Calculated properties

[r²SCAN+U + spin-orbit coupling] O3-NiO2, hole transport (remark: The undoped crystal's own electrons and holes change the coefficient by 10 μV/K or more up to 10¹⁸ per cm³ at 900 K, and the second set's often at heavier doping and lower temperature too. Those values hang on the gap, and on giving electrons and holes the same relaxation time. HSE06 gives these bands a gap of 2.56 eV): Seebeck coefficient (1e+18 cm⁻³ doping, 900 K) = 850 μV/K, Seebeck coefficient (1e+19 cm⁻³ doping, 900 K) = 686 μV/K, Seebeck coefficient (1e+20 cm⁻³ doping, 900 K) = 488 μV/K, Seebeck coefficient (1e+21 cm⁻³ doping, 900 K) = 290 μV/K
[HSE06 + spin-orbit coupling] BaBe2Si2O7 (Pmn21), holes (remark: The holes are so heavy that they may hop rather than move in bands, which the calculation assumes): Seebeck coefficient (1e+18 cm⁻³ doping, 900 K) = 866 μV/K, Seebeck coefficient (1e+19 cm⁻³ doping, 900 K) = 668 μV/K, Seebeck coefficient (1e+20 cm⁻³ doping, 900 K) = 470 μV/K, Seebeck coefficient (1e+21 cm⁻³ doping, 900 K) = 272 μV/K
[r²SCAN + spin-orbit coupling] Pd2OF2 (I41/amd), mobile electrons (remark: The undoped crystal's own electrons and holes change the coefficient by 10 μV/K or more up to 10¹⁸ per cm³ at 900 K, and the second set's often at heavier doping and lower temperature too. Those values hang on the gap, and on giving electrons and holes the same relaxation time. r2SCAN usually makes a gap too narrow. HSE06 gives these bands a gap of 2.87 eV): Seebeck coefficient (1e+18 cm⁻³ doping, 900 K) = -565 μV/K, Seebeck coefficient (1e+19 cm⁻³ doping, 900 K) = -586 μV/K, Seebeck coefficient (1e+20 cm⁻³ doping, 900 K) = -395 μV/K, Seebeck coefficient (1e+21 cm⁻³ doping, 900 K) = -193 μV/K
[HSE06 + spin-orbit coupling] Ca3GeO (Pnma), holes: Seebeck coefficient (1e+18 cm⁻³ doping, 900 K) = 332 μV/K, Seebeck coefficient (1e+19 cm⁻³ doping, 900 K) = 356 μV/K, Seebeck coefficient (1e+20 cm⁻³ doping, 900 K) = 189 μV/K, Seebeck coefficient (1e+21 cm⁻³ doping, 900 K) = 76 μV/K
[HSE06 + spin-orbit coupling] MoWS4 (Amm2), mobile electrons: Seebeck coefficient (1e+18 cm⁻³ doping, 900 K) = -736 μV/K, Seebeck coefficient (1e+19 cm⁻³ doping, 900 K) = -538 μV/K, Seebeck coefficient (1e+20 cm⁻³ doping, 900 K) = -342 μV/K, Seebeck coefficient (1e+21 cm⁻³ doping, 900 K) = -158 μV/K
[r²SCAN + spin-orbit coupling] BaZn2Sb2 (Pnma), holes (remark: The undoped crystal's own electrons and holes change the coefficient by 10 μV/K or more up to 10¹⁹ per cm³ at 300 K, up to 10²⁰ at 600 K and up to 10²⁰ at 900 K, and the second set's often at heavier doping and lower temperature too. Those values, of which some even have their sign reversed, hang on the overlap, and on giving electrons and holes the same relaxation time. r2SCAN can close a real gap. HSE06 gives these bands a gap of 0.05 eV): Seebeck coefficient (1e+18 cm⁻³ doping, 900 K) = -55 μV/K, Seebeck coefficient (1e+19 cm⁻³ doping, 900 K) = -44 μV/K, Seebeck coefficient (1e+20 cm⁻³ doping, 900 K) = 57 μV/K, Seebeck coefficient (1e+21 cm⁻³ doping, 900 K) = 62 μV/K
[r²SCAN + spin-orbit coupling] KYS2 (R-3m), holes: Seebeck coefficient (1e+18 cm⁻³ doping, 900 K) = 726 μV/K, Seebeck coefficient (1e+19 cm⁻³ doping, 900 K) = 529 μV/K, Seebeck coefficient (1e+20 cm⁻³ doping, 900 K) = 334 μV/K, Seebeck coefficient (1e+21 cm⁻³ doping, 900 K) = 167 μV/K
[HSE06 + spin-orbit coupling] ScVO4 (Cmcm), electrons: Seebeck coefficient (1e+18 cm⁻³ doping, 900 K) = -691 μV/K, Seebeck coefficient (1e+19 cm⁻³ doping, 900 K) = -493 μV/K, Seebeck coefficient (1e+20 cm⁻³ doping, 900 K) = -300 μV/K, Seebeck coefficient (1e+21 cm⁻³ doping, 900 K) = -138 μV/K
[r²SCAN + spin-orbit coupling] TiSc3Ag3S8 (R-3m), mobile electrons (remark: The undoped crystal's own electrons and holes change the coefficient by 10 μV/K or more up to 10¹⁸ per cm³ at 600 K and up to 10¹⁹ at 900 K, and the second set's often at heavier doping and lower temperature too. Those values, of which some even have their sign reversed, hang on the gap, and on giving electrons and holes the same relaxation time. r2SCAN usually makes a gap too narrow. HSE06 gives these bands a gap of 1.61 eV): Seebeck coefficient (1e+18 cm⁻³ doping, 900 K) = 302 μV/K, Seebeck coefficient (1e+19 cm⁻³ doping, 900 K) = -321 μV/K, Seebeck coefficient (1e+20 cm⁻³ doping, 900 K) = -408 μV/K, Seebeck coefficient (1e+21 cm⁻³ doping, 900 K) = -212 μV/K
[HSE06 hybrid DFT] scheelite-type VSmO4, hole transport: Seebeck coefficient (1e+18 cm⁻³ doping, 900 K) = 855 μV/K, Seebeck coefficient (1e+19 cm⁻³ doping, 900 K) = 657 μV/K, Seebeck coefficient (1e+20 cm⁻³ doping, 900 K) = 458 μV/K, Seebeck coefficient (1e+21 cm⁻³ doping, 900 K) = 261 μV/K
[HSE06 + spin-orbit coupling] Ca2SeS (R-3m), hole transport: Seebeck coefficient (1e+18 cm⁻³ doping, 900 K) = 643 μV/K, Seebeck coefficient (1e+19 cm⁻³ doping, 900 K) = 446 μV/K, Seebeck coefficient (1e+20 cm⁻³ doping, 900 K) = 258 μV/K, Seebeck coefficient (1e+21 cm⁻³ doping, 900 K) = 114 μV/K
[r²SCAN + spin-orbit coupling] Cs2SiP2 (Ibam), holes: Seebeck coefficient (1e+18 cm⁻³ doping, 900 K) = 658 μV/K, Seebeck coefficient (1e+19 cm⁻³ doping, 900 K) = 460 μV/K, Seebeck coefficient (1e+20 cm⁻³ doping, 900 K) = 267 μV/K, Seebeck coefficient (1e+21 cm⁻³ doping, 900 K) = 94 μV/K
[HSE06 + spin-orbit coupling] Al2TeO6 (P42/mnm), holes: Seebeck coefficient (1e+18 cm⁻³ doping, 900 K) = 677 μV/K, Seebeck coefficient (1e+19 cm⁻³ doping, 900 K) = 479 μV/K, Seebeck coefficient (1e+20 cm⁻³ doping, 900 K) = 284 μV/K, Seebeck coefficient (1e+21 cm⁻³ doping, 900 K) = 115 μV/K
[HSE06 + spin-orbit coupling] C16H14CdN6S4 (P-1), holes (remark: The holes are so heavy that they may hop rather than move in bands, which the calculation assumes): Seebeck coefficient (1e+18 cm⁻³ doping, 900 K) = 808 μV/K, Seebeck coefficient (1e+19 cm⁻³ doping, 900 K) = 610 μV/K, Seebeck coefficient (1e+20 cm⁻³ doping, 900 K) = 411 μV/K, Seebeck coefficient (1e+21 cm⁻³ doping, 900 K) = 212 μV/K
[r²SCAN + spin-orbit coupling] Pd3Ca2O8 (R-3m), hole transport (remark: The undoped crystal's own electrons and holes change the coefficient by 10 μV/K or more up to 10¹⁹ per cm³ at 900 K, and the second set's often at heavier doping and lower temperature too. Those values, of which some even have their sign reversed, hang on the gap, and on giving electrons and holes the same relaxation time. r2SCAN usually makes a gap too narrow. HSE06 gives these bands a gap of 2.78 eV; The holes are so heavy that they may hop rather than move in bands, which the calculation assumes): Seebeck coefficient (1e+18 cm⁻³ doping, 900 K) = -140 μV/K, Seebeck coefficient (1e+19 cm⁻³ doping, 900 K) = 603 μV/K, Seebeck coefficient (1e+20 cm⁻³ doping, 900 K) = 450 μV/K, Seebeck coefficient (1e+21 cm⁻³ doping, 900 K) = 255 μV/K
[r²SCAN + spin-orbit coupling] SnSr2 (Pnma), mobile electrons (remark: The undoped crystal's own electrons and holes change the coefficient by 10 μV/K or more up to 10¹⁸ per cm³ at 600 K and up to 10¹⁹ at 900 K, and the second set's often at heavier doping and lower temperature too. Those values hang on the gap, and on giving electrons and holes the same relaxation time. r2SCAN usually makes a gap too narrow. HSE06 gives these bands a gap of 0.57 eV): Seebeck coefficient (1e+18 cm⁻³ doping, 900 K) = -261 μV/K, Seebeck coefficient (1e+19 cm⁻³ doping, 900 K) = -342 μV/K, Seebeck coefficient (1e+20 cm⁻³ doping, 900 K) = -220 μV/K, Seebeck coefficient (1e+21 cm⁻³ doping, 900 K) = -102 μV/K